Computed values

TiO2 in P6_222, #180 by PBEsol → electron effective mass 1.15 m_0; vs expt.: TiO2 (anatase, I41/amd): electron mass = 1 m_e (single crystal)
Pb3S2Se in I4/mmm, #139, (001) in-plane biaxial strain of +0.8% by PBE → electron effective mass 0.15 m_0
RbYCdN2 in Ima2, #46 by LDA (remark: doubtful: the gap is so narrow that the bands may be inverted) → electron effective mass 0.26 m_0
Ga6PAs5 in P3m1, #156 by r2SCAN → electron effective mass 0.07 m_0
ZrGeSiO6 in P2, #3 by PBEsol → electron effective mass 0.80 m_0
HfGeO4 in R-3m, #166 by r2SCAN → electron effective mass 0.41 m_0
YLaAl2O6 in R3, #146 by LAK → electron effective mass 0.82 m_0
Sc2HfGeO7 in Cmc21 by PBE (remark: doubtful) → electron effective mass 2.33 m_0
NiHfO3 in R-3, on the lattice of NiTiO3 by PBE → electron effective mass 1.71 m_0
Zn3Pb5O8 in P4mm, #99 by PBE+D3(BJ) → electron effective mass 0.39 m_0
ZrSn3S4Se4, two-dimensional (2D) nanosheet by PBE (remark: doubtful: the gap is so narrow that the bands may be inverted) → electron effective mass 0.33 m_0
BiSbO4 in I41/a, at 7.5 GPa by PBE → electron effective mass 0.78 m_0